Within PBEsol, ScInAl2O6 (Cm) is found to have an energy of mixing ΔE_mix (reference states: InAlO3 and ScAlO3, both in space group C2/m) of 5.864 meV atom⁻¹.